[HSE06 ΔSCF on r2SCAN geometries] zinc-blende GaAs (F-43m), Be on Ga's site next to interstitial H, charge 0, atom: As with 1 Be at 2.23 Å and 3 Ga at 2.45 Å, 2.2 Å from the defect (remark: such values missed their lab check; one k-point can split like atoms by about 0.3 eV): As 3d binding energy shift with respect to the pristine bulk = -0.14 eV
[PBEsol ΔSCF on HSE06 geometries] Al2O3 on As-terminated GaAs(001), As atom (bonded to 2 Ga at 2.39 to 2.48 Å and 1 Al at 2.56 Å; 4.8 Å from the defect's centre; 0.7 Å into the GaAs from the interface) at an As dangling bond (backed by two Ga and one Al) (charge -1; 0.7 Å into the GaAs from the interface) in a stack (remark: atoms' shifts narrowly missed their lab check; one small model of the interface): As 3d core-level shift (CLS) referenced to the same atom in the defect-free cell = -0.16 eV, As 3d core-level shift in the initial-state approximation, with respect to the same atom in the absence of the defect = -0.20 eV, As 3d ΔBE, final-state part (with defect minus without, same atom) = 0.04 eV
[r2SCAN ΔSCF] CuAu-I ordered InGaAs2 (P-4m2), Sn substitutional on In paired with interstitial H, In and Ga in alternate (001) planes (the real alloy is mostly random), charge 0, atom: As with 2 Ga at 2.48 to 2.50 Å, 1 Sn at 2.61 Å and 1 In at 2.64 Å, 2.6 Å from the defect (remark: such values missed their lab check; one k-point can split like atoms by about 0.3 eV): As 3d binding energy shift with respect to the pristine bulk = 0.12 eV, initial-state term of ΔEB(As 3d) (defective minus perfect crystal) = 0.17 eV, core-hole screening component of the arsenic 3d XPS chemical shift vs. the defect-free crystal = -0.05 eV
[r2SCAN ΔSCF on HSE06 geometries] As-terminated In0.5Ga0.5As(001)/Al2O3 heterostructure, As atom (bonded to 1 H at 1.53 Å, 2 Ga at 2.49 to 2.50 Å and 1 In at 2.66 Å; bonded to the added H; 9.7 Å into the In0.5Ga0.5As from the other interface) at interstitial H (charge +1; 9.0 Å into the In0.5Ga0.5As from the interface) in a stack (remark: atoms' shifts narrowly missed their lab check; one small model of the interface; the alloy is an ordered stand-in): As 3d core-level shift (CLS) referenced to the same atom in the defect-free cell = 0.89 eV
[PBEsol ΔSCF on r2SCAN geometries] CdTe, As substitutional on Te paired with the Te vacancy, charge +1, atom: As with 4 Cd at 2.54 to 2.61 Å, part of the defect (remark: such values missed their lab check): ΔEB(As 3d) relative to As_Te (q = -1) = 0.56 eV
[r2SCAN ΔSCF] cubic BAs, Sc substitutional on B, charge 0, atom: As with 3 B at 2.10 Å and 1 Sc at 2.91 Å, 1.9 Å from the defect (remark: such values missed their lab check; one k-point can split like atoms by about 0.3 eV): As 3d binding energy shift with respect to the pristine bulk = -0.90 eV, initial-state term of ΔEB(As 3d) (defective minus perfect crystal) = -0.84 eV, core-hole screening component of the arsenic 3d XPS chemical shift vs. the defect-free crystal = -0.06 eV